With r²SCAN, we obtain for HfMoRe2 [Fm-3m] a v$_F$ (rms) of 5.19 10⁵ m/s, a ħω_p,a of 3.56 eV, an unscreened plasma frequency along b of 3.56 eV and a c-axis plasma frequency of 3.56 eV. Calculations on the (21$\bar{3}$0) face of hexagonal Sc$_6$MnBi$_2$ [P$\bar{6}$2m] (nonmagnetic calculation) with GGA-PBEsol yield a specific surface energy of 1.1 J/m². Calculations on the (110) surface of TlMnCl3 [Pnma] with r²SCAN yield a specific surface energy of 0.3 J/m². Calculations on the (10$\bar{1}$0) face of trigonal Mn$_5$Co$_6$Ga [P$\bar{3}$m1] with r²SCAN yield a specific surface energy of 2.5 J/m². With r²SCAN+rVV10, we obtain for the (10$\bar{1}$) face of monoclinic Cs$_3$LuI$_6$ [C2] a specific surface energy of 0.2 J/m². Calculations on monoclinic Ca$_3$Ga$_2$P$_4$ [C2/c] (start: r²SCAN) with GW (G0W0@r²SCAN) yield a theoretical bandgap energy of 2.0 eV. With HSE, we obtain for antifluorite sodium telluride a theoretical smallest valence-to-conduction band separation at the same k-point of 2.88 eV. Calculations on cubic MgNiF$_6$ [Fm$\bar{3}$m] with DD-RSH-CAM yield a theoretical bandgap energy of 7.7 eV.